Q: What does HISS give for an O vacancy close to the interface of polar 4H-SiC surfaces with nitrided SiO2 (1.5 Å into the amorphous SiO2 from interface 2, the C face, (000-1), of 4H-SiC against nitrided SiO2, at a site bonded to 2 Si) (remark: one site in one model; shallow levels aren't counted)?
A: The stable charge with the Fermi level at the VBM of 4H-SiC is 2 e and the stable charge with the Fermi level at the CBM of 4H-SiC is 0.00 e.